Simulation summary

Crystal	Symmetry	System	Method	Remark	Surface formation energy [J/m²]
BaMn2N2	I4/mmm	(001) surface	DFT (r2SCAN)	-	0.77
CuBe4Zn3P5	Imm2	(013) surface	DFT (r2SCAN)	-	0.63
KNaMoO₄ (011̄1) surface	P3m1	-	DFT (r2SCAN)	perhaps lowered by a distortion	0.33
ZrNb₃Fe₈ (211) surface	I4̄2d	-	DFT (r2SCAN)	-	2.65
VCrMn₄Co₆B₆ (010) surface	Pm	-	DFT (r2SCAN)	-	2.98
Mn2Co4SiP	P4/mmm	(100) surface	DFT (r2SCAN)	-	2.10
SrBeI₄ (001) surface	I4₁/a	-	DFT (r2SCAN)	-	0.12
Na₇NbO₆ (111) surface	P2₁3	-	DFT (r2SCAN)	may be polar	0.59
wurtzite lithium bromide (202̄1) surface	P6₃mc	-	DFT (r2SCAN)	-	0.28
chromium sulfide chloride (CrSCl)	I4₁/a	(100) surface plane	r2SCAN+rVV10	-	0.69
Fe₃ZnN (310) surface	Pm3̄m	-	DFT (r2SCAN)	-	1.68
Th2HfO6	P21/c	(311) surface	DFT (r2SCAN)	perhaps lowered by a distortion	1.04
Si2B11P	Cm	(22-1) surface	DFT (r2SCAN)	may be polar	2.91
Fe4AlGeO8	P21	(001) surface	DFT (r2SCAN)	-	1.03
divanadium phosphide (V₂P)	Amm2	(010) surface plane	DFT (r2SCAN)	-	2.18
ScSiO2N	Pna21	(012) surface	DFT (r2SCAN)	-	1.28